First-principles data

compound, case, theory, remark, Gibbs energy of activation at 25 °C taken as the largest increase from the reactants or any preceding minimum [kJ/mol], log10 of the Eyring rate constant per bond (s⁻¹) at 25 °C and 1 M preassociated etchant
aqueous oxidation of the Ge-Ge bond of Ge(GeH3)(OH)2-GeH3 (a cluster model of germanium) by peracetic acid with HF, "3 extra explicit H2O, preassociated etchant at 1 mol/L, multistep oxidation", ωB97M-V/SMD//B3LYP-D4, "this method missed its lab check; B3LYP-D4 and ωB97M-V disagree, so the saddle may be misplaced; probably too high, as this functional overestimates saddles with a long O-O bond; ωB97M-V's barriers for Ge and SiGe are far above those from measured etch rates", 95.2, -3.9